Calculated properties

r²SCAN with HSE06 band edges gives Be on B's site in chalcopyrite CuBSe2 in I-42d (in the growth that favours it most) a formation energy with Fermi level at valence band top (charge 0) of 0.44 eV and a formation energy with Fermi level at valence band top (charge -1) of 0.51 eV. r²SCAN+rVV10 with HSE06 band edges predicts that $\mathrm{Va_{Mo}}$ in 3R-MoSSe in #160 (in the growth that favours it most) (remark: further charges may be stable) has a formation energy with Fermi level at valence band top (charge +2) of 5.04 eV, a formation energy with Fermi level at valence band top (charge +1) of 4.31 eV, a formation energy with Fermi level at valence band top (charge 0) of 4.23 eV, a formation energy with Fermi level at valence band top (charge -1) of 4.59 eV, a formation energy with Fermi level at valence band top (charge -2) of 5.32 eV and a formation energy with Fermi level at valence band top (charge -3) of 6.47 eV. r²SCAN+rVV10 with HSE06 band edges predicts that $\mathrm{Nd_{Cd}}$ in As$_3$Cd$_2$Ge$_2$P in #5 (in the growth that favours it most) has a formation energy with Fermi level at valence band top (charge +1) of 1.63 eV, a formation energy with Fermi level at valence band top (charge 0) of 2.44 eV and a formation energy with Fermi level at valence band top (charge -1) of 3.64 eV. r²SCAN with HSE06 band edges gives $\mathrm{Bi_{In}}$ in Bi$_3$InO$_6$ in #148 (site 3b at 0 0 0.5, in the growth that favours it most) (remark: further charges may be stable) a formation energy with Fermi level at valence band top (charge 0) of 0.07 eV. r²SCAN+rVV10 with HSE06 band edges predicts that $\mathrm{Va_{Au}}$ in AlAuTe$_2$ in #84 (in the growth that favours it most) has a formation energy with Fermi level at valence band top (charge +1) of -0.03 eV, a formation energy with Fermi level at valence band top (charge 0) of 0.66 eV and a formation energy with Fermi level at valence band top (charge -1) of 1.59 eV. r²SCAN with HSE06 band edges predicts that $\mathrm{As_{i}}$ in chalcopyrite AsGa$_2$P (in the growth that favours it most) has a formation energy with Fermi level at valence band top (charge +1) of 3.02 eV, a formation energy with Fermi level at valence band top (charge 0) of 3.98 eV, a formation energy with Fermi level at valence band top (charge -1) of 4.96 eV and a formation energy with Fermi level at valence band top (charge -2) of 7.95 eV. r²SCAN+rVV10 with HSE06 band edges gives $\mathrm{Te_{i}}$ in GeSc$_2$Te$_4$ in #12 (in the growth that favours it most) (remark: further charges may be stable) a formation energy with Fermi level at valence band top (charge 0) of 1.85 eV and a formation energy with Fermi level at valence band top (charge -2) of 4.39 eV. r²SCAN+rVV10 with HSE06 band edges gives $\mathrm{Al_{Zn}}$ in CdTe$_4$Zn$_3$ in #215 (in the growth that favours it most) a formation energy with Fermi level at valence band top (charge +1) of -0.86 eV, a formation energy with Fermi level at valence band top (charge 0) of 1.16 eV and a formation energy with Fermi level at valence band top (charge -1) of 3.58 eV. r²SCAN+rVV10 with HSE06 band edges gives $\mathrm{Te_{i}}$ in Ca$_2$SrTe$_3$ in #71 (in the growth that favours it most) a formation energy with Fermi level at valence band top (charge +2) of 2.01 eV, a formation energy with Fermi level at valence band top (charge +1) of 1.88 eV, a formation energy with Fermi level at valence band top (charge 0) of 1.98 eV, a formation energy with Fermi level at valence band top (charge -1) of 4.64 eV and a formation energy with Fermi level at valence band top (charge -2) of 7.17 eV. r²SCAN with HSE06 band edges gives $\mathrm{H_{i}}$ in BaLa$_2$S$_5$Zn in #140 (in the growth that favours it most) a formation energy with Fermi level at valence band top (charge +1) of -0.06 eV and a formation energy with Fermi level at valence band top (charge -1) of 3.79 eV. r²SCAN+rVV10 with HSE06 band edges gives $\mathrm{N_{Te}}$ in CdCsErTe$_3$ in #63 (site 8f at 0 0.38 0.54, in the growth that favours it most) (remark: further charges may be stable) a formation energy with Fermi level at valence band top (charge +1) of 2.39 eV and a formation energy with Fermi level at valence band top (charge -1) of 2.94 eV. r²SCAN with HSE06 band edges predicts that $\mathrm{N_{O}}$ in Li$_8$Nb$_2$O$_9$ in #2 (site 2i at 0.1 0.38 0.66, in the growth that favours it most) (remark: further charges may be stable) has a formation energy with Fermi level at valence band top (charge +3) of -2.62 eV, a formation energy with Fermi level at valence band top (charge +2) of -1.47 eV, a formation energy with Fermi level at valence band top (charge +1) of 0.65 eV, a formation energy with Fermi level at valence band top (charge 0) of 2.25 eV and a formation energy with Fermi level at valence band top (charge -1) of 4.25 eV.